Computed values

cubic Ni$_6$RuZn [Fm$\bar{3}$m, #225], double counting: fixed, kelvin: 600
functional: r2SCAN+DMFT at 600 K with a fixed double counting
magnetic-ion character at the poorer band edge in DMFT, set to 0 if gapless or if a wide band determines the gap: 0.00 %